Simulation summary

Ti at the Σ3 symmetric tilt GB (coherent twin, plane (112), axis [11̄0]) in bcc W, solute coverage 1.36 atoms/nm² by RPBE (remark: the same calculation in r2SCAN missed its lab check; the solute's site lies off the boundary plane) -> minimum segregation energy over all sites, relative to the most stable bulk W site (negative if bound) 0.17 eV